ThB2C (R-3m): calculated and measured properties

Lattice constant a: calculated: DFT (r2SCAN) 6.7 Å | measured: 6.7 Å